First-principles data

Cd8S5Te3 in Cm, neutral S vacancy (site 4 of 5), 32-atom cell, from the pure elements
functional: PET-MAD-S 1.6 (machine-learned potential)
energy of formation: 2.87 eV